First-principles data

fluorinated (001) surface of monoclinic HfO2 with a bridging F coverage of 7.6 nm⁻², surface Hf atom (bonded to 4 O and 2 F, and to Cl of the adsorbate; 0.9 Å below the adsorbate-free surface's top heavy atom) beside reacted HCl (split into Cl (on Hf) and H (on O)), θ = 0.95 nm⁻² by HSE06 ΔSCF on r²SCAN+rVV10 geometries (remark: its lab check passed, but had no case like this; one of several forms of this termination; the surface is metastable, as it has a lower form; other products may be lower; less sure for a transition metal in a compound) => Hf 4f7/2 core-level shift with respect to the substrate line 0.52 eV